First-principles data

We ran transition-state theory on ωB97M-V//r²SCAN+rVV10 on bis(tert-butylimido)bis(dimethylamido)molybdenum adsorbed on a full inhibitor layer of trimethoxy(propyl)silane (bound by Si(nPr)(OMe)3 + H* → SiC5H13O2* + CH4O; 2.8 per nm²), less one molecule per cell, on amorphous SiO2 with 4.1 OH per nm² (1.45 nm² cell, gas at 10 Pa) (remark: not checked against measurements; one patch of a glass that a learned potential made; the slab has a lower form; with estimated vibrations) and found that its log10 of the equilibrium fractional coverage by the intact molecule at 250 °C, ignoring reactions is -6.2.

When bis(2,4-dimethylpentadienyl)ruthenium adsorbed on a full inhibitor layer of acetic acid (bound by AcOH + NH2* → C2H3O2* + NH3; 4.3 per nm²), less one molecule per cell, on amorphous Si$_3$N$_4$ with surface densities of 4.3 NH$_2$ and 4.3 NH per nm² (1.16 nm² cell, gas at 10 Pa) is calculated with transition-state theory on HSE06-D3(BJ)//r²SCAN+rVV10 (remark: not checked against measurements; one patch of a glass that a learned potential made; the slab has a lower form; with estimated vibrations), the log10 of the equilibrium fractional coverage by the intact molecule at 250 °C, ignoring reactions is -7.5.

When bis(ethylcyclopentadienyl)ruthenium adsorbed on a full inhibitor layer of acetylacetone (enol) (bound by Hacac + OH* → C5H7O2* + H2O; 3.6 per nm²), less one molecule per cell, on non-crystalline Al$_2$O$_3$ with 7.2 surface OH groups per square nanometer (1.11 nm² cell, gas at 10 Pa) is calculated with transition-state theory on r²SCAN+rVV10 (remark: not checked against measurements; one patch of a glass that a learned potential made; the slab has a lower form; with estimated vibrations), the log10 of the equilibrium fractional coverage by the intact molecule at 250 °C, ignoring reactions is -7.9.

We ran transition-state theory on r²SCAN+rVV10 on Mo(C6H6)2 adsorbed on a full inhibitor layer of butanethiol (bound by BuSH → C4H9* + S* + ½ H2; 2.7 per nm²) on clean W(110) surface (1.48 nm² cell, gas at 10 Pa) (remark: not checked against measurements; a structure isn't fully relaxed; with estimated vibrations) and found that its log10 of the equilibrium fractional coverage by the intact molecule at 250 °C, ignoring reactions is -5.7.